First-principles data

Calculations on Cd$_{4}$S$_{2}$SeTe (#156) with PBE0 yield a calculated bandgap energy of 1.33 eV. With WC, we obtain for Cu$_{7}$S$_{5}$SeTe (#160) (at 9 GPa) a calculated bandgap energy of 0.00 eV. With DD-PBE0, we obtain for C$_{3}$H$_{7}$PO$_{2}$ (#2) (at 1 GPa) a calculated bandgap energy of 7.40 eV. Calculations on the lead mercury zinc telluride Pb$_{2}$Hg$_{2}$ZnTe$_{5}$ (#119) with B3PW91 yield a calculated bandgap energy of 1.31 eV.